DFT results

With WC, we obtain for a substitutional Mo impurity in tungsten (W) (doped with 12.5% molybdenum) a near-Fermi-level density of states (DOS, window half-width ≈ 0.4 eV) of 0.511 states/eV per atom.
With DFT-PBEsol, we obtain for InGaSb2 in P1 a unit cell dimension a of 6.326 Å, a b lattice parameter of 7.724 Å and a c of 8.928 Å.
Calculations on TaVH in Cm with DFT-PBEsol (remark: without LO-TO splitting) yield a maximum zone-center phonon frequency (no LO-TO splitting) of 1549 cm^-1.
With DFT-PBE, we obtain for a NaLuO2(001) slab in I4_1/amd (10.1 Å thick) (remark: doubtful) an extent of the slab's atomic coordinates along the surface normal of 8.121 Å and a separation of the closest pair of atoms of 2.080 Å.
With DFT (LDA), we obtain for a (110)-oriented film of cerium monotelluride (CeTe) (film thickness ~8 Å) a work function of 3.10 eV.
With r2SCAN+D3(BJ)-ATM, we obtain for a neutral As-on-Ga antisite defect (site 2 of 2) in In2Ga2AlAs5 in R3m (relative to the pure elements, supercell of 40 atoms) (remark: doubtful: it includes the strain energy of another functional's geometry) a defect formation enthalpy ΔHf of 1.92 eV.
With DFT (LDA), we obtain for the (100) surface of NaMnP in P4/nmm (9.4 Å film) (remark: doubtful: it includes the strain energy of another functional's geometry) a surface energy σ of 1.39 J/m^2.
With DFT-PBEsol, we obtain for a half-Heusler LiInSn(110) slab in F-43m (11.8 Å thick) (remark: doubtful) a near-Fermi-level density of states (DOS, window half-width ≈ 0.2 eV) of 0.114 states/eV per atom.
With DFT-PBE, we obtain for F on the N site (site 2 of 4) in WMoN2 in P3m1 (substitution level 1/16) a substitution energy E_sub of 1.24 eV.
Calculations on a neutral Si monovacancy (site 3 of 9) in Si9C in R3m (40-atom supercell, C-rich conditions) with DFT-PBE (remark: doubtful: it includes the strain energy of another functional's geometry) yield a defect formation enthalpy ΔHf of 3.01 eV.
With DFT-PBE, we obtain for a NiMoP2(10-10) slab in P6_3/mmc (8.7 Å thick) a work function of 4.94 eV.
Calculations on Li4CaMgSi2 in R3m with r2SCAN+D4 yield a near-Fermi-level density of states (DOS, window half-width ≈ 0.2 eV) of 0.085 states/eV per atom.